Computed values

Task: estimate the transition-state theory on r2SCAN+rVV10 result for H2 adsorbed on amorphous WO3 with 4.1 OH per nm² (a model of tungsten's native oxide), carrying the product of O-H* + Mo(NtBu)2(NMe2)2 → O-Mo(NtBu)2(NMe2)* + HNMe2 (1.46 nm² cell) (remark: not checked against measurements; one patch of a glass that a learned potential made; the precursor's own reaction is doubtful).
Answer: Arrhenius activation energy for molecular desorption (250 °C) 0.01 eV, log10(A_des / s⁻¹) for molecular desorption at 250 °C 13.2, log10 of the molecular desorption rate constant in s⁻¹ at 250 °C 13.0, log10 of the molecular desorption rate constant in s⁻¹ at 350 °C 13.0 and log10 of the molecular desorption rate constant in s⁻¹ at 450 °C 13.0

Q: What does optB88-vdW//r2SCAN+rVV10 give for an inhibitor layer of 1-hexene (bound by BuCHCH2 → BuCHCH2*) on bare Mo(110) surface (1.54 nm² cell) (remark: r2SCAN+rVV10 missed its lab check on layers' densities and losses; another form of the layer is likelier)?
A: The incremental reaction energy per molecule from 0 to 0.7 molecules per nm² is -2.02 eV.

Task: estimate the transition-state theory on rev-vdW-DF2//r2SCAN+rVV10 result for the reaction O-H* + Hf(MeCp)2Me(OMe) → O-Hf(MeCp)2Me* + MeOH (Hf(MeCp)2Me(OMe) = methoxo(methyl)bis(methylcyclopentadienyl)hafnium) on amorphous InGaZnO4 with 6.9 OH per 100 Å² of surface (1.16 nm² cell, gas at 10 Pa) (remark: not checked against measurements; one patch of a glass that a learned potential made; the slab has a lower form; with estimated vibrations).
Answer: activation energy from the local Arrhenius slope for gaseous product desorption at 250 °C 0.89 eV and log10 k_des (k_des in s⁻¹) for the gaseous product at 250 °C 8.5

Task: estimate the r2SCAN+rVV10 result for trimethylindium adsorbed on a full inhibitor layer of butanethiol (bound by BuSH → C4H9S* + ½ H2; 5.6 per nm²), less one molecule per cell, on clean TiN(100) (1.78 nm² cell) (remark: its electronic state is in doubt; the reference layer relaxed to a lower form).
Answer: nearest-neighbor distance from the molecule's In to inhibitor H 2.85 Å, vertical distance of the precursor's In above the undisturbed layer's highest heavy atom 1.8 Å and Bader charge of the adsorbate 0.01 e

Q: What does transition-state theory on r2SCAN+rVV10 give for the reaction Ru(chd)(CO)2* + H2 → RuH(CO)2(chd·H)* (and then RuC8H10O2 leaves to the gas) on a-HfO2 (6.7 OH nm⁻²) bearing Ru(chd)(CO)2* from Ru(chd)(CO)3 → Ru(chd)(CO)2* + CO (1.19 nm² cell, gas at 10 Pa) (remark: not checked against measurements; a higher saddle may lie on the way; a lower path may exist; an upper limit; one patch of a glass that a learned potential made)?
A: The log10 of the site-normalised net rate (s⁻¹) at 150 °C, parallel reactions not considered is -5.5, the log10 of the site-normalised net rate (s⁻¹) at 250 °C, parallel reactions not considered is -3.7, the log10 of the site-normalised net rate (s⁻¹) at 350 °C, parallel reactions not considered is -2.5 and the log10 of the site-normalised net rate (s⁻¹) at 450 °C, parallel reactions not considered is -1.6.

Task: estimate the rev-vdW-DF2//r2SCAN+rVV10 result for the reaction Mo(PhEt)2 → C16H19Mo* + H* (by C-H scission; Mo(PhEt)2 = bis(ethylbenzene)molybdenum) on model native oxide of Mo: a-MoO3, 4.1 OH nm⁻² (1.46 nm² cell) (remark: not checked against measurements; one patch of a glass that a learned potential made).
Answer: E(adsorbed products) − E(separated reactants) -0.52 eV

Task: estimate the HSE06-D3(BJ)//r2SCAN+rVV10 result for the reaction Ru(PhEt)* + H2 → RuH(PhEt·H)* on amorphous Si3N4 with 4.3 NH2 and 4.3 NH per nm², carrying the product of Ru(PhEt)(Et-chd) → Ru(PhEt)* + Et-chd (1.16 nm² cell) (remark: not checked against measurements; a lower path may exist; a spin crossing wasn't calculated; its edge-sharing tetrahedra may be unusually reactive; one patch of a glass that a learned potential made; the precursor's own reaction is doubtful; the reference surface relaxed to a lower form; the slab has a lower form; the surface rearranged as it relaxed).
Answer: apparent barrier (transition state vs. separated reactants) 0.26 eV and maximum activation energy from any minimum along the reaction path 1.73 eV

Q: What does optB88-vdW//r2SCAN+rVV10 give for the reaction [C4H9S]* + HfCp2Me2 → Me* + [C4H9S]Hf(C5H5)2Me (HfCp2Me2 = bis(cyclopentadienyl)dimethylhafnium) at a full inhibitor layer of butanethiol (bound by BuSH → C4H9S* + ½ H2; 6.1 per nm²), less one molecule per cell, on bare Cu(111) surface (1.48 nm² cell) (remark: not checked against measurements; a structure isn't fully relaxed; from a constrained structure, not a true saddle)?
A: The apparent barrier (transition state vs. separated reactants) is 3.17 eV and the Ea from the adsorbed state is 3.97 eV.

Task: estimate the transition-state theory on rev-vdW-DF2//r2SCAN+rVV10 result for bis(acetylacetonato)dioxomolybdenum adsorbed on a full inhibitor layer of acetic acid (bound by AcOH + OH* → C2H3O2* + H2O; 5.4 per nm²) on amorphous Al2O3 with 7.2 OH per 100 Å² of surface (1.11 nm² cell) (remark: not checked against measurements; crowded by its periodic images; one patch of a glass that a learned potential made; the reference layer relaxed to a lower form; the slab has a lower form; with estimated vibrations).
Answer: Arrhenius activation energy for molecular desorption (250 °C) 0.68 eV, log10 of the molecular desorption rate constant in s⁻¹ at 150 °C 10.5, log10 of the molecular desorption rate constant in s⁻¹ at 250 °C 12.0 and log10 of the molecular desorption rate constant in s⁻¹ at 350 °C 13.1

Task: estimate the transition-state theory on HSE06-D3(BJ)//r2SCAN+rVV10 result for dicobalt hexacarbonyl tert-butylacetylene adsorbed on a full inhibitor layer of (dimethylamino)trimethylsilane (bound by SiMe3(NMe2) + H* → SiC3H9* + C2H7N; 0.7 per nm²) on methylated amorphous SiO2 (a model of SiOCH), with 2.8 Si-CH3 and 1.4 OH per nm² (1.45 nm² cell) (remark: not checked against measurements; one patch of a glass that a learned potential made; the slab may have a lower form; with estimated vibrations).
Answer: Arrhenius activation energy for molecular desorption (250 °C) 0.73 eV, log10 of the molecular desorption rate constant in s⁻¹ at 150 °C 10.2, log10 of the molecular desorption rate constant in s⁻¹ at 250 °C 11.9 and log10 of the molecular desorption rate constant in s⁻¹ at 350 °C 13.0

Q: What does transition-state theory on rev-vdW-DF2//r2SCAN+rVV10 (no better than guessing on published processes) give for the initial uptake of bis(ethylbenzene)molybdenum with no inhibitor on bare Mo(110) versus amorphous Si2N2O with 1.7 NH2, 3.4 OH and 3.4 NH per nm² (precursor at 10 Pa) (remark: this method missed its lab check on sticking probabilities; first steps on ideal surfaces, not a film's selectivity; one patch of a glass that a learned potential made; the limits are for a further step that takes 1 s or no time; the slab has a lower form; this approach missed its lab check on selectivity; uptake on Mo(110) may be too high; uptake on Si2N2O is rough)?
A: The lower bound on the base-10 logarithm of the uptake rate on Mo(110) relative to Si2N2O at 150 °C is 13.1, the lower bound on the base-10 logarithm of the uptake rate on Mo(110) relative to Si2N2O at 250 °C is 11.8, the lower bound on the base-10 logarithm of the uptake rate on Mo(110) relative to Si2N2O at 350 °C is 10.9, the upper bound of log_10(r_Mo(110)/r_Si2N2O), r = uptake rate, at 150 °C is 19.6, the upper bound of log_10(r_Mo(110)/r_Si2N2O), r = uptake rate, at 250 °C is 19.5 and the upper bound of log_10(r_Mo(110)/r_Si2N2O), r = uptake rate, at 350 °C is 19.4.

Task: estimate the transition-state theory on optB88-vdW//r2SCAN+rVV10 result for the reaction [C6H13S]* + Ru(EtCp)2 → EtCp* + [C6H13S]Ru(EtCp) (Ru(EtCp)2 = bis(ethylcyclopentadienyl)ruthenium) at a full inhibitor layer of hexanethiol (bound by HexSH → C6H13S* + ½ H2; 5.7 per nm²), less one molecule per cell, on bare Ru(0001) surface (1.57 nm² cell, gas at 10 Pa) (remark: not checked against measurements; an inhibitor lifts off the surface, over an unknown barrier; from a constrained structure, not a true saddle; includes a rearrangement of the surface; the top may be a constrained point on the way into the layer; with estimated vibrations).
Answer: log10 k_fwd (k_fwd in s⁻¹, adsorbed reactant) at 250 °C -20.2

Task: estimate the transition-state theory on optB88-vdW//r2SCAN+rVV10 result for the reaction [C6H6N]* + HfCl4 → Cl* + [C6H6N]HfCl3* at a full inhibitor layer of aniline (bound by aniline → C6H6N* + ½ H2; 2.7 per nm²) on bare W(110) surface (1.48 nm² cell, gas at 10 Pa) (remark: not checked against measurements; from a constrained structure, not a true saddle; the product can fall back, so it assumes a further step that takes 1 s; with estimated vibrations).
Answer: log10 of the site-normalised net rate (s⁻¹) at 150 °C, parallel reactions not considered -2.6, log10 of the site-normalised net rate (s⁻¹) at 250 °C, parallel reactions not considered -4.8 and log10 of the site-normalised net rate (s⁻¹) at 350 °C, parallel reactions not considered -6.2

Task: estimate the r2SCAN+rVV10 result for H2 adsorbed on Si(100)-(2×1), with one H on each dimer atom, carrying the product of MoOF4 → MoOF4* (with new covalent bonds, with further changes of bonds) (1.18 nm² cell) (remark: the precursor's own reaction is doubtful).
Answer: μ_cell(after adsorption) − μ_cell(before adsorption), positive for the positive end outward 0.40 e Å, ZPE correction to the adsorption energy 0.11 eV and harmonic entropy change of adsorption, ΔS_ads(250 °C, 1 bar) -92 J/(mol K)

Task: estimate the transition-state theory on rev-vdW-DF2//r2SCAN+rVV10 result for the reaction [C4H9S]* + Hf(NMe2)4 → NMe2* + [C4H9S]Hf(NMe2)3 (Hf(NMe2)4 = tetrakis(dimethylamido)hafnium) at a full inhibitor layer of butanethiol (bound by BuSH + OH* → C4H9S* + H2O; 5.5 per nm²) on wurtzite-phase ZnO(0001) hydroxylated to a coverage of 5.6 bridge-bonded OH per nm² (1.44 nm² cell, gas at 10 Pa) (remark: not checked against measurements; from a constrained structure, not a true saddle; the final products' energy is unknown; the polar slab has an unscreened field; with estimated vibrations).
Answer: log10 of the site-normalised net rate (s⁻¹) at 150 °C, parallel reactions not considered -89.9, log10 of the site-normalised net rate (s⁻¹) at 250 °C, parallel reactions not considered -74.1 and log10 of the site-normalised net rate (s⁻¹) at 350 °C, parallel reactions not considered -63.5

Task: estimate the ωB97M-V//r2SCAN+rVV10 result for the reaction Mo(C6H6)(C6H6·H)* + H2 → MoH(C6H6)(C6H6·H)* + H* (with that H on an atom that held the fragment) on amorphous Ta2O5 at an OH density of 4.7 per nm² on which Mo(C6H6)2 has bound as O-Mo(C6H6)(C6H6·H)* by taking H from a surface O-H* (1.27 nm² cell) (remark: not checked against measurements; a product has no bond to the surface, and might desorb; one patch of a glass that a learned potential made; other bonds change too; the slab has a lower form).
Answer: E(adsorbed products) − E(separated reactants) -0.02 eV

Task: estimate the r2SCAN+rVV10 result for the reaction [C2H5O]* + MoCl5 → Cl* + [C2H5O]MoCl4 at a full inhibitor layer of ethanol (bound by EtOH → C2H5O* + H*; 5.1 per nm²) on clean C54-TiSi2(001) surface (1.57 nm² cell) (remark: not checked against measurements; the slab has a lower form).
Answer: E(adsorbed products) − E(separated reactants) -1.53 eV

Q: What does r2SCAN+rVV10 give for dicobalt hexacarbonyl tert-butylacetylene adsorbed on bare Co(0001) surface (1.47 nm² cell)?
A: The nearest-neighbor distance from the molecule's C to surface Co is 1.94 Å, the nearest-neighbor distance from the molecule's H to surface Co is 1.62 Å, the minimum adsorbate–surface Co–Co distance is 2.41 Å, the maximum C-Co bond elongation upon adsorption is 18 % and the Bader charge of the adsorbate is -2.50 e.

Task: estimate the transition-state theory on rev-vdW-DF2//r2SCAN+rVV10 result for the reaction Si-H* + SiH3Cl → Si-SiH3* + HCl on 2×1 reconstruction of the Si0.5Ge0.5 (100) surface terminated with one hydrogen per dimerized atom (1.22 nm² cell, gas at 10 Pa) (remark: this method missed its lab check on sticking probabilities; one random arrangement of the alloy; with estimated vibrations).
Answer: log10 k_fwd (k_fwd in s⁻¹, adsorbed reactant) at 250 °C -3.1

Q: What does transition-state theory on r2SCAN+rVV10 (no better than guessing on published processes) give for the initial uptake of tricarbonyl(2,3-dimethylbutadiene)ruthenium with no inhibitor on bare Ru(0001) versus hydroxylated monoclinic HfO2(-111), with 2.3 terminal OH and 2.3 bridging OH per nm² (precursor at 10 Pa) (remark: this method missed its lab check on sticking probabilities; first steps on ideal surfaces, not a film's selectivity; the limits are for a further step that takes 1 s or no time; this approach missed its lab check on selectivity; uptake on Ru(0001) may be too high)?
A: The lower limit of log10 of the uptake rate on Ru(0001) over that on crystalline HfO2 (150 °C) is 3.7, the lower limit of log10 of the uptake rate on Ru(0001) over that on crystalline HfO2 (250 °C) is 4.4, the lower limit of log10 of the uptake rate on Ru(0001) over that on crystalline HfO2 (350 °C) is 4.8, the upper limit of log10 of the uptake rate on Ru(0001) over that on crystalline HfO2 (150 °C) is 8.3, the upper limit of log10 of the uptake rate on Ru(0001) over that on crystalline HfO2 (250 °C) is 10.2 and the upper limit of log10 of the uptake rate on Ru(0001) over that on crystalline HfO2 (350 °C) is 9.4.

Q: What does r2SCAN+rVV10 give for the reaction Hf(NEtMe)4 → C12H31HfN4* + H* (by C-H scission; Hf(NEtMe)4 = tetrakis(ethylmethylamido)hafnium) on model ruthenium native oxide, disordered RuO2 on Ru(0001), OH density 3.8 per nm² (1.57 nm² cell) (remark: this method missed its lab check on barriers; a lower, reacted state exists; a structure isn't fully relaxed; includes a change of the surface's moments; includes a rearrangement of the surface; one patch of a glass that a learned potential made)?
A: The Ea from the adsorbed state is 0.16 eV.

Q: What does r2SCAN+rVV10 give for the reaction O-[C3H9Si]* + MoCl5 → O-MoCl4* + [C3H9Si]Cl at a full inhibitor layer of (dimethylamino)trimethylsilane (bound by SiMe3(NMe2) + H* → SiC3H9* + C2H7N; 2.3 per nm²), less one molecule per cell, on hydroxylated rutile SnO2(110), with 4.7 terminal OH and 4.7 bridging OH per nm² (1.29 nm² cell) (remark: not checked against measurements; sensitive to the slab's thickness)?
A: The E(adsorbed products) − E(separated reactants) is -1.54 eV and the E(separated products) − E(separated reactants) is -0.81 eV.